Simulation summary

With RPBE + Boltzmann transport with electron-phonon scattering, we obtain for PbAgLi$_{2}$ in #216 (remark: the same calculation in r2SCAN missed its lab check) a phonon contribution to the electrical resistivity at 295 K of 17.3 uOhm cm and an electron mean free path λ at 295 K, from the ρλ product and the phonon-limited resistivity of 8.01 nm. Calculations on cubic lutetium dihydride with RPBE + Boltzmann transport with electron-phonon scattering (remark: the same calculation in r2SCAN missed its lab check) yield a phonon contribution to the electrical resistivity at 295 K of 13.3 uOhm cm and an electron mean free path λ at 295 K, from the ρλ product and the phonon-limited resistivity of 10.8 nm. With PBEsol + Boltzmann transport with electron-phonon scattering, we obtain for bcc elemental lithium a phonon contribution to the electrical resistivity at 295 K of 11.0 uOhm cm and an electron mean free path λ at 295 K, from the ρλ product and the phonon-limited resistivity of 8.57 nm. With PBEsol + Boltzmann transport with electron-phonon scattering, we obtain for dibarium nitride (Ba$_{2}$N) in #166 (remark: the same calculation in r2SCAN missed its lab check; without dispersion, so weakly bound layers or chains may lie too far apart) a ρ$_{a}$(295 K), phonon-limited of 80.5 uOhm cm, a c-axis phonon-limited resistivity at 295 K of 505 uOhm cm, a phonon-limited electrical resistivity at 295 K from the direction-averaged conductivity of 112 uOhm cm and an electron mean free path λ at 295 K, from the ρλ product and the phonon-limited resistivity of 2.39 nm. With RPBE + Boltzmann transport, we obtain for PdIn in Pm-3m (remark: the same calculation in r2SCAN missed its lab check) a phonon contribution to the electrical resistivity at 295 K of 19.0 uOhm cm, a phonon contribution to the electrical resistivity at 373 K of 23.8 uOhm cm and a phonon contribution to the electrical resistivity at 673 K of 40.3 uOhm cm. With PBEsol + Boltzmann transport, we obtain for A15 Mo3Al in Pm-3n (remark: the same calculation in r2SCAN missed its lab check) a phonon contribution to the electrical resistivity at 295 K of 19.0 uOhm cm, a phonon contribution to the electrical resistivity at 373 K of 25.0 uOhm cm and a phonon contribution to the electrical resistivity at 673 K of 48.0 uOhm cm. Calculations on NaTl-type lithium aluminide with r2SCAN + Boltzmann transport (remark: this method missed its lab check) yield a phonon contribution to the electrical resistivity at 295 K of 38.4 uOhm cm, a phonon contribution to the electrical resistivity at 373 K of 47.5 uOhm cm and a phonon contribution to the electrical resistivity at 673 K of 69.5 uOhm cm. Calculations on Cu$_{2}$HfP$_{2}$ in #164 with r2SCAN + Boltzmann transport with electron-phonon scattering (remark: this method missed its lab check) yield a ρ$_{a}$(295 K), phonon-limited of 29.2 uOhm cm, a c-axis phonon-limited resistivity at 295 K of 18.8 uOhm cm, a phonon-limited electrical resistivity at 295 K from the direction-averaged conductivity of 24.7 uOhm cm and an electron mean free path λ at 295 K, from the ρλ product and the phonon-limited resistivity of 18.8 nm. With RPBE + Boltzmann transport with electron-phonon scattering, we obtain for kotulskite (PdTe) in P63/mmc (remark: the same calculation in r2SCAN missed its lab check; may not be converged) a ρ$_{a}$(295 K), phonon-limited of 34.4 uOhm cm, a c-axis phonon-limited resistivity at 295 K of 23.0 uOhm cm, a phonon-limited electrical resistivity at 295 K from the direction-averaged conductivity of 29.5 uOhm cm and an electron mean free path λ at 295 K, from the ρλ product and the phonon-limited resistivity of 3.81 nm. With r2SCAN with spin–orbit coupling + Boltzmann transport, we obtain for Ag$_{2}$CaGe$_{2}$ in #139 (remark: the same calculation in r2SCAN missed its lab check) a ρ$_{a}$(295 K), phonon-limited of 14.1 uOhm cm, a c-axis phonon-limited resistivity at 295 K of 8.35 uOhm cm and a phonon-limited electrical resistivity at 295 K, averaged over directions of 11.5 uOhm cm. With PBEsol + Boltzmann transport with electron-phonon scattering, we obtain for 1H-AlCaSi in #187 (remark: the same calculation in r2SCAN missed its lab check; the phonons aren't converged) a ρ$_{a}$(295 K), phonon-limited of 52.6 uOhm cm, a c-axis phonon-limited resistivity at 295 K of 218 uOhm cm, a phonon-limited electrical resistivity at 295 K from the direction-averaged conductivity of 70.4 uOhm cm and an electron mean free path λ at 295 K, from the ρλ product and the phonon-limited resistivity of 2.36 nm. Calculations on Cu$_{2}$LiGe in #225 with RPBE + Boltzmann transport with electron-phonon scattering (remark: the same calculation in r2SCAN missed its lab check) yield a phonon contribution to the electrical resistivity at 295 K of 8.42 uOhm cm and an electron mean free path λ at 295 K, from the ρλ product and the phonon-limited resistivity of 11.7 nm. With PBEsol + Boltzmann transport, we obtain for AuCu3-type Ga$_{3}$Lu (remark: the same calculation in r2SCAN missed its lab check) a phonon contribution to the electrical resistivity at 295 K of 11.6 uOhm cm, a phonon contribution to the electrical resistivity at 373 K of 14.7 uOhm cm and a phonon contribution to the electrical resistivity at 673 K of 26.1 uOhm cm. With RPBE + Boltzmann transport with electron-phonon scattering, we obtain for Cu3Au-type Pt$_{3}$Ti (remark: the same calculation in r2SCAN missed its lab check) a phonon contribution to the electrical resistivity at 295 K of 14.7 uOhm cm and an electron mean free path λ at 295 K, from the ρλ product and the phonon-limited resistivity of 26.9 nm. Calculations on AlB2 in P6/mmm with RPBE + Boltzmann transport (remark: the same calculation in r2SCAN missed its lab check) yield a ρ$_{a}$(295 K), phonon-limited of 4.03 uOhm cm, a c-axis phonon-limited resistivity at 295 K of 3.56 uOhm cm and a phonon-limited electrical resistivity at 295 K, averaged over directions of 3.86 uOhm cm. Calculations on SnSr in #63 (lattice parameters ordered b > a > c) with r2SCAN + Boltzmann transport with electron-phonon scattering (remark: this method missed its lab check) yield a ρ$_{a}$(295 K), phonon-limited of 39.8 uOhm cm, an electrical resistivity due to phonon scattering at 295 K, current along b of 96.6 uOhm cm, a c-axis phonon-limited resistivity at 295 K of 30.9 uOhm cm, a phonon-limited electrical resistivity at 295 K from the direction-averaged conductivity of 44.2 uOhm cm and an electron mean free path λ at 295 K, from the ρλ product and the phonon-limited resistivity of 8.97 nm.